Computed values

At the LAK on r2SCAN geometries level, an O atom (bonded to 3 In; 3.38 Å from the defect) at an O vacancy (charge +2; the missing O was bonded to 4 In; nearest metals In at 2.1 Å, In at 2.4 Å, In at 2.6 Å, In at 2.6 Å and Zn at 3.4 Å) in amorphous In-Ga-Zn oxide (In:Ga:Zn = 10:1:1) (remark: such values missed their lab check; a learned potential made the glass) shows a quadrupole coupling C_Q of ¹⁷O of 4.60 MHz.
According to DD-PBE0 on HSE06 geometries, Sn on Si's site next to a vacancy of Si in diamond cubic Si (Fd-3m) (charge 0, spin 1, about D3d symmetry) (remark: such values missed their lab check; the ground state is unsure; not corrected for spin contamination) has a zero-field splitting D (spin-spin part only) of 188 MHz and a size of the zero-field splitting E (spin-spin part only) of 0.00 MHz.
According to PBEsol ΔSCF on HSE06 geometries, a Ga atom (bonded to 4 O at 1.82 to 1.86 Å; 4.6 Å into the β-Ga2O3 from the interface) in a stack of amorphous SiO2 film on a β-Ga2O3(001) substrate (remark: atoms' shifts narrowly missed their lab check; one small model of the interface) has a core-level Ga 2p binding-energy shift (relative to the mean line inside the β-Ga2O3) of 0.03 eV, an initial-state part of the Ga 2p shift (relative to the mean line inside the β-Ga2O3) of 0.05 eV and a final-state (screening) part of the Ga 2p shift (relative to the mean line inside the β-Ga2O3) of -0.02 eV.
According to r2SCAN+rVV10, lanthanum-doped Hf0.5Zr0.5O2, monoclinic P21/c polymorph, 6.25% cation-site substitution, 1.56% of O sites vacant as compensation (film constrained in plane to the (111) net of the polar phase, biaxially strained by +3%, own lowest-energy orientation, alloy modeled by one Hf15Zr15La2O63 SQS) has a density of 7.985 g/cm³ and an effective polar phonon frequency of 321 cm-1.
According to ωB97M-V//r2SCAN+rVV10, an inhibitor layer of isopropanol (bound by iPrOH + OH* → C3H7O* + H2O) on amorphous HfO2 with 6.7 OH per nm² (1.19 nm² cell) (remark: r2SCAN+rVV10 missed its lab check on layers' densities and losses; one patch of a glass that a learned potential made; the full layer is unfavourable at 200 °C and 100 Pa) has a saturation coverage (until sites run out or further molecules gain over 0.7 eV less than the first) of 5.0 molecules per nm².
At the RPBE level, a 4-atom Ag cluster on Cu(111) (lowest form found, unreacted with the surface) (remark: the same calculation in r2SCAN+rVV10 missed its lab check) shows a binding energy per atom against isolated adatoms (positive if bound) of 0.03 eV, an energy to detach one atom as an isolated adatom of 0.13 eV, an energy per atom relative to the bulk metal of 0.14 eV, a binding energy per atom against free atoms (positive if bound) of 1.88 eV and an energy to split into adsorbed clusters of 2 and 2 atoms of 0.11 eV.
At the harmonic transition-state theory on rev-vdW-DF2 level, the loss of one CH3CH(CH2)CH3 ligand from Al(CH3CH(CH2)CH3)2(Cp)* to give Al(CH3CH(CH2)CH3)(Cp)* and CH3CH(CH2)CH3* on the Al/Rh termination of RhAl(110) (remark: this method missed its lab check on barriers) shows a log10 of the forward rate constant in s⁻¹ (200 °C) of 7.6, a log10 of the forward rate constant in s⁻¹ (300 °C) of 8.3, a log10 of the forward rate constant in s⁻¹ (400 °C) of 8.9, a log10 of the backward rate constant in s⁻¹ (300 °C, per site at unit coverages) of 6.3 and a log10 of the reaction probability per collision from the gas (300 °C) of 0.0.
At the PBEsol level, polar orthorhombic HfO2 (space group 29) with cation-site Dy at 12.5% and compensating O vacancies on 3.12% of the O sublattice (zero external stress, random alloy modelled by one Hf28Dy4O62 SQS) (remark: not checked against measurements) shows a Hill bulk modulus of 202 GPa and a Hill shear modulus of 86 GPa.
At the r2SCAN+rVV10 level, O on S's site in free-standing monolayer 1T-PtS2 (remark: a lower bound, as the guest's own compounds aren't counted; not checked against measurements) shows a formation energy when neutral (Pt-rich, with O from O2 gas) of -0.50 eV and a formation energy when neutral (S-rich, with O from O2 gas) of 0.05 eV.
At the rev-vdW-DF2 level, the reaction MoCp2* + H* → Mo(Cp)* + CpH* on Mo(321) (remark: this method puts whole depositions too far uphill) shows a reaction energy (each species adsorbed separately) of 0.57 eV.
At the RPBE on r2SCAN geometries level, substitutional Si on the Ti site at a stacking fault on the (001) plane in TiSi2 (Fddd, No. 70) (1/4[110] shift, indexed in the cell with c > a > b) (remark: not checked against measurements; a lower structure may be missing) shows a segregation energy (on the site nearest the fault plane, negative if bound) of -0.267 eV.
According to HISS, a Ge dangling bond with three Ge back-bonds in the near-interface region of Ge(001) covered by HfO2 (0.7 Å into the Ge from interface 2, the lower (001) face of Ge against HfO2, total charge +1, reaction: Ge-H + H on an anion → bare Ge + H2) (remark: one path at one site in one model; the end was held apart, and is no minimum; the H2 is bound to the site; a doubtful saddle; no saddle lies above both ends; not checked against measurements) has a reverse barrier of 0.00 eV.
According to HSE06, Ti-site Fe in anatase TiO2 (I41/amd, No. 141) (remark: a charge may not be stable; this method missed its lab check on levels) has a zero phonon line (electron capture at charge 0) of 2.59 eV, a relaxation energy (electron capture at charge 0) of 1.18 eV, a mean phonon energy (electron capture at charge 0) of 79 meV, a lower bound on the Huang Rhys factor (electron capture at charge 0) of 14.9, a classical barrier to nonradiative capture (electron capture at charge 0) of 0.42 eV and an emission peak if radiative (electron capture at charge 0) of 1.41 eV.
According to ωB97X-D3(BJ), the transition state of the gas-phase ligand exchange MoH2Cp2 + AlCl3 → MoH2CpCl + AlCpCl2 (singlet path, step 2 of 2) has a magnitude of the imaginary frequency of 44 cm-1, a Mo-Cl distance (additional bond between the two reactants) of 2.53 Å, a Mo-Cl Mayer bond order (additional bond between the two reactants) of 0.50 and a total Hirshfeld charge on the first reactant's atoms of 0.06 e.
According to ωB97M-V//ωB97X-D3(BJ), gaseous Hf(EtCp)⁺ (singlet, cation of: (ethylcyclopentadienyl)hafnium) (remark: a ground state's spin is unsure; spin-contaminated) has an electronic energy of the triplet relative to the singlet of 0.13 eV.
At the harmonic transition-state theory on rev-vdW-DF2 level, the Al(C2H5)F2* fragmentation step giving AlF2* + C2H5* on a NiAl(110) slab with an Al/Ni mixed termination (remark: this method missed its lab check on barriers) shows a log10 of the forward rate constant in s⁻¹ (200 °C) of 4.1, a log10 of the forward rate constant in s⁻¹ (300 °C) of 5.6, a log10 of the forward rate constant in s⁻¹ (400 °C) of 6.7, a log10 of the backward rate constant in s⁻¹ (300 °C, per site at unit coverages) of 10.5 and a log10 of the reaction probability per collision from the gas (300 °C) of 0.0.
According to RPBE on r2SCAN+rVV10 geometries, lone Ru adatom on a suspended 1H-MoS2 sheet, one layer thick, strained 4% in biaxial tension, with two nearest S vacancies on opposite surfaces (remark: not checked against measurements; assumes that the spin changes freely; leaving the opening costs more) has a barrier to pass through the sheet from where it lands of 0.83 eV and a barrier to pass through the sheet from its deepest site of 1.00 eV.
At the DD-r2SCAN level, the complex formed by O-site S and an O vacancy in low quartz (SiO2) (net magnetization 1 μB (q = -1), 0 μB (q = -2), metastable geometry for q = -2) (remark: the same atoms are lower as another defect; such values missed their lab check) shows a relaxation energy (charge -1, from the geometry of charge -2) of 2.31 eV, a Huang Rhys factor (charge -1, from the geometry of charge -2) of 62, an effective phonon energy (charge -1, along the -1/-2 configuration coordinate) of 33 meV, a relaxation energy (charge -2, from the geometry of charge -1) of 1.55 eV, a Huang Rhys factor (charge -2, from the geometry of charge -1) of 33 and an effective phonon energy (charge -2, along the -1/-2 configuration coordinate) of 40 meV.
At the HSE06 band edges on the r2SCAN+rVV10 line-up level, a polar tetragonal (P4mm) KNbO3(001) slab between the (001) faces of two short-circuited gold electrodes (17 cation planes thick, ending in NbO2, fcc Au strained to fit the film, abrupt single-domain model) (remark: this method missed its lab check; sensitive to the k-mesh; carriers spilled into the film in r2SCAN+rVV10, so barriers and fields reflect a pinned band edge, not the interface) shows an electron barrier (interface that the polarization points away from) of -0.07 eV, an electron barrier (interface that the polarization points toward) of -0.11 eV, a hole barrier (interface that the polarization points away from) of 2.97 eV and a hole barrier (interface that the polarization points toward) of 3.01 eV.
According to HISS, Hf-site W in ordered Hf0.5Zr0.5O2 (Pc, No. 7) (N↑ − N↓ equivalent to 0 μB at q = +2 and 1 μB at q = +1) (remark: the host also self-traps holes; such values missed their lab check) has a vertical emission energy if radiative (hole capture at charge +1) of 2.36 eV and a vertical photoionization energy (hole release from charge +2) of 4.47 eV.
At the transition-state theory on rev-vdW-DF2//r2SCAN+rVV10 level, the reaction N-H* + Mo(NtBu)2(NMe2)2 → N-Mo(NtBu)2(NMe2)* + HNMe2 (first ligand exchange) on β-phase Si3N4(0001) with surface group densities of 6.0 nm⁻² (NH2) and 6.0 nm⁻² (NH) (1.50 nm² simulation cell) (remark: r2SCAN+rVV10 missed its lab check on barriers) shows a log10 of the rate constant of crossing the barrier in s⁻¹ (from the adsorbed state, 100 °C) of 0.9, a log10 of the rate constant of crossing the barrier in s⁻¹ (from the adsorbed state, 200 °C) of 3.2, a log10 of the rate constant of crossing the barrier in s⁻¹ (from the adsorbed state, 300 °C) of 4.8 and a log10 of the rate constant of crossing the barrier in s⁻¹ (from the adsorbed state, 400 °C) of 5.9.
According to ωB97M-V/SMD//B3LYP-D4 with no outer waters, aqueous [In(C2H4NO2)(H2O)4]²⁺ (octahedral, singlet, ligand bound by 1 amine N and 1 carboxyl O; ligand, in any protonation state: glycinate) has a Wiberg bond order from In to the ligand's carboxyl O of 0.40, a Wiberg bond order from In to the ligand's amine N of 0.38, a lowest Wiberg bond order from In to water of 0.30 and a highest Wiberg bond order from In to water of 0.32.
At the scalar-relativistic r2SCAN level, an isolated neutral Cr–Zn atom pair (lowest unrestricted SCF solution located) shows an expectation value of S² (0.25 Å apart) of 2.01, an expectation value of S² (0.3 Å apart) of 2.01, an expectation value of S² (0.35 Å apart) of 2.01, an expectation value of S² (0.4 Å apart) of 2.01, an expectation value of S² (0.45 Å apart) of 2.01 and an expectation value of S² (0.5 Å apart) of 2.21.
According to r2SCAN+rVV10, the reaction Si-O + NH3 → Si-NH2 + H-O of one molecule with one Si-O bond in amorphous MgSiO3 (at one 1.62 Å bond picked as typical, with the attacked Si bonded to 4 O, and the leaving O to 1 Si and 3 Mg at angles of 80°, 128° and 139° to the bond) (remark: a learned potential made the glass; other bonds change too; counted from a lower form of the glass) has a zero-point correction to the energy of the molecule beside the bond before it reacts (relative to the free gas and the empty glass) of 0.17 eV.
At the r2SCAN on r2SCAN+rVV10 geometries level, a surface O atom (bonded to 2 Al, and to Zr of the adsorbate; accepting an H bond from O; level with the adsorbate-free surface's top heavy atom) beside the adsorbed product of the step O-H* + Zr(NMe2)4 → O-Zr(NMe2)3* + HNMe2 on hydroxylated α-Al2O3(0001), with 15.3 bridging OH per nm² (coverage 0.73 per nm²) (remark: the product may have lower forms) shows a Bader charge of O (ground state) of -1.52 e and a Bader charge of O (with the core hole, counting its charge) of -0.89 e.
At the r2SCAN level, the Ta interstitial in bixbyite In2O3 (Ia-3, No. 206) (remark: this charge state isn't settled) shows a distance from the Ta atom to its nearest neighbour, O (charge +5) of 1.95 Å and a distance from the Ta atom to its nearest neighbour, O (charge +4) of 1.96 Å.
At the HSE06 level, a vacancy of Ga next to a vacancy of P in zinc-blende GaP (F-43m) (in its lowest form at each charge) (remark: not checked against measurements) shows a lowest principal value of the elastic dipole (positive if it expands the crystal) (charge 0) of -2.5 eV, a middle principal value of the elastic dipole (positive if it expands the crystal) (charge 0) of 2.3 eV and a highest principal value of the elastic dipole (positive if it expands the crystal) (charge 0) of 2.3 eV.
According to PBEsol on HSE06 geometries, the B interstitial in 4H-SiC (4H polytype, charge 0, spin 1/2, about Cs symmetry, nucleus: Si with 3 C at 1.86 to 1.89 Å and 1 B at 1.90 Å, 2.57 Å from the atom with the most spin) (remark: this charge is never the stable one) has a net spin on the atom (in its Voronoi cell) of 0.065 electrons.
According to r2SCAN-D4//PBE0-D3(BJ), the gas-phase reaction BBr3(NH2Me) → BBr3 + MeNH2 (remark: this method missed its lab check) has a bond dissociation enthalpy at 298 K of 131.6 kJ/mol.
According to rev-vdW-DF2 on r2SCAN+rVV10 geometries, one NH3 molecule in a-SiOC (9 at.% C, H-free, Si42C10O64 supercell) (energetically preferred site in one glass model, centered 2.31 Å from the nearest atom of the unperturbed network, closest approach N–Si at 2.00 Å) (remark: not checked against measurements; the glass is a bond-switching model; for the intact gas, which may also react with the glass) has a solution energy (from the free gas, negative if bound) of -1.07 eV.
According to r2SCAN-D4/SMD//B3LYP-D4, the aqueous cleavage of the Si-Si bond of Si(OSiH3)(SiH3)2-SiH3 (a cluster model of silicon under its native oxide) by water (alternative associative route rather than the lowest found, in neat water with 3 additional explicit waters) (remark: this method missed its lab check) has a Gibbs energy barrier at 25 °C (largest rise from the reactants or any minimum reached first) of 113.9 kJ/mol.
At the scalar-relativistic ωB97M-V level, an isolated neutral Hf–Pt atom pair (pair energy minus the sum of the isolated-atom energies, lowest state found) (remark: not checked against measurements; lacks spin-orbit coupling, which matters here) shows an interaction energy (1.8 Å apart) of 0.325 eV and an interaction energy (2 Å apart) of -3.547 eV.